Computed values

Q: What does DFT-r2SCAN give for the (101) face of Co<sub>2</sub>Pt<sub>3</sub>Cu (space group #123) (5.2 Å thin film)?
A: The mean distance to the nearest neighbour is 2.472 Å, the distance between the film's outermost nuclei is 3.992 Å and the shortest distance between two atoms is 2.283 Å.